Computed values

Compound	Space group	System	Functional	Result
PdNb2Te6	No. 12	-	r2SCAN+rVV10	E_f -0.47 eV per atom
Y2CF2	No. 164	temperature: 300, grain: 20	DFT-r2SCAN	r2SCAN Boltzmann-transport lattice thermal conductivity κ_l along the best-conducting direction at 300 K 8.70 W/mK; κ_L (avg., isotopically pure, 300 K, r2SCAN-BTE) 7.62 W/mK; four-phonon scattering rate of heat-carrying phonons normalized to their total rate at 300 K (Boltzmann equation, r2SCAN functional) 7.0 %; MFP below which phonons contribute 50% of κ_lat at 300 K (r²SCAN, BTE) 18.5 nm; κ_ph,a (300 K, r2SCAN BTE) 8.70 W/mK; BTE-calculated b-direction phonon thermal conductivity κ_ph at 300 K in r2SCAN 8.70 W/mK
ordered Ga0.5Al0.5N	No. 31	wavelength: 248, thickness: 2000, diameter: 50, bias: 3, gap: HSE06, bands: semilocal	HSE06, with r2SCAN's spin-orbit correction	calculated photodiode band gap 4.30 eV
SnPd3O8	No. 10	-	DFT-HSE06	calculated smallest direct band-gap energy E_g,dir 2.87 eV
SnO2	No. 60	-	G0W0@r2SCAN (with r2SCAN's spin-orbit coupling added)	calculated direct QP gap (G₀W₀+SOC) 3.57 eV; calculated ΔE_g (direct minus fundamental, SOC-corrected G0W0) 0.00 eV
TaInOF4	No. 123	-	DFT-HSE06	calculated smallest direct band-gap energy E_g,dir 4.88 eV; calculated band gap with SOC 4.24 eV; D_calc 4.83 g/cm³; formation energy with respect to competing phases 11 meV/atom
FeSi-type GaPt	-	(210) surface	DFT-r2SCAN	electron work function 4.85 eV
HoNaF4	No. 125	-	r2SCAN0	D_calc 5.72 g/cm³; formation energy with respect to competing phases 21 meV/atom
Ca2O2Cl2	No. 12	-	BSE on r2SCAN	O K-edge linear dichroism 15.69 Mb; Bethe-Salpeter exciton binding energy E_b of the first O 1s absorption peak 4.7 eV
Sn3In14Mg3Y4N24	No. 143	temperature: 300, grain: 50	Boltzmann equation in r2SCAN	mean relative phonon linewidth at 300 K (BTE, r2SCAN) 0.60 %; off-diagonal fraction κ_OD/κ_L at 300 K (BTE, r2SCAN) 2.00 %; mean phonon thermal conductivity κ_ph at 300 K and 50 nm grain size calculated with the r2SCAN functional 4.8 W/mK
GaZn2PN4	No. 31	-	a calculation of effective masses (r2SCAN on HSE06's structure, without spin-orbit coupling)	electron DOS mass 0.30 m₀; m*_DOS,h 1.76 m₀; direction-averaged hole mass 1.22 m₀; minimum CB to CB+1 separation ΔE_min around the CBM 1.75 eV; lightest principal electron mass 0.28 m₀; effective electron mass m_n* in the direction of largest mass 0.32 m₀
Tl2GeS4	No. 14	-	r2SCAN+rVV10	bulk elastic modulus 20 GPa